## Al (aluminum) in Fm-3m, randomly distributed substitutional Cu on Al sites, 25.0 per 100 lattice sites, atoms at rest, averaged over directions
r2SCAN + Kubo-Greenwood on PBEsol geometries results
residual (zero-temperature) resistivity: 15.6 micro-ohm cm
specific residual resistivity of the defects ρ0/c: 0.62 μΩ cm per % of sites

## TiSi2 in Fddd, randomly placed In atoms on Si sites, 11.9 per 100 lattice sites, or 18% of the Si sites, atoms at rest, averaged over directions
r2SCAN + Kubo-Greenwood on PBEsol geometries results
residual (zero-temperature) resistivity: 57.2 micro-ohm cm
specific residual resistivity of the defects ρ0/c: 4.8 μΩ cm per % of sites